First-principles data

We ran HSE06 on F_O in a-InGaZnO4 (3-site average, replaced O surrounded by 3 In and 1 Ga) (remark: a learned potential made the glass; not checked against measurements; some of the neutral vacancies are shallow in r2SCAN, and may ionise in a larger cell) and found that its Fermi level, counted upwards from the conduction band minimum, at which the ion takes two electrons and parts into a neutral O vacancy and a distant ion (charge +1) is 0.70 eV.